DFT results

## IrI2Cl [C2/m]
PBEsol, on the structure from r2SCAN+rVV10, of the electrons alone results
index of refraction (GGA-PBEsol): 2.577
birefringence Δn calculated with PBEsol: 0.731

## Cu2MgSiTe4 [I-42m]
PBEsol, on the structure from r2SCAN+rVV10, of the electrons alone, at long wavelengths results
index of refraction (GGA-PBEsol): 3.331
birefringence Δn calculated with PBEsol: 0.203

## rubidium tribromide [R-3m]
PBEsol, on the structure from r2SCAN+rVV10, of the electrons alone, at long wavelengths results
index of refraction (GGA-PBEsol): 1.996
birefringence Δn calculated with PBEsol: 0.777

## KNi2S3 [R-3m]
PBEsol, on the structure from r2SCAN, of the electrons alone, at long wavelengths results
index of refraction (GGA-PBEsol): 3.594
birefringence Δn calculated with PBEsol: 1.907

## Ge2ICl7 [Cm]
PBEsol, on the structure from rev-vdW-DF2, of the electrons alone results
index of refraction (GGA-PBEsol): 1.709
birefringence Δn calculated with PBEsol: 0.052

## BiSb3O6 [P1]
PBEsol, on the structure from rev-vdW-DF2, of the electrons alone, at long wavelengths results
index of refraction (GGA-PBEsol): 2.324
birefringence Δn calculated with PBEsol: 0.316